DFT results

wolfram (space group Im$\bar{3}$m, #229), random substitution of tungsten by rhenium, 25.0 defects per 100 lattice sites | PBEsol | root mean square deviation (RMSD) of atomic positions from the lattice sites 0.02 Å | largest principal strain against the equal-volume perfect lattice in any cell, good to 2 points 0.1 %
Ru(dmbd)(CO)3 adsorbed on Al-terminated RuAl(100) precovered with 22.3 Ru per nm², 1.61 nm² cell, dmbd: 2,3-dimethylbutadiene | optB88-vdW//rev-vdW-DF2 (remark: the same calculation in rev-vdW-DF2 missed its lab check on clean surfaces; an adsorbed state may be short-lived; it may split as it lands; the search may have missed a lower arrangement of the layer) | adsorption energy (negative values indicate binding) -5.26 eV